Simulation summary

PBEsol predicts that Eu2Hf2O7 (Fd-3m) has a non-f band gap (PBEsol, valence from the Hubbard-I limit) of 3.4 eV.
PBEsol predicts that rhombohedral praseodymium orthoaluminate has a non-f band gap (PBEsol, valence from the Hubbard-I limit) of 3.9 eV.
PBEsol gives Hf4 Na1 P7 U2 (P-6m2) a non-f band gap (PBEsol, valence from the Hubbard-I limit) of 0.0 eV.
PBEsol gives Ru2 Si2 Sm1 (I4/mmm) a non-f band gap (PBEsol, valence from the Hubbard-I limit) of 0.0 eV.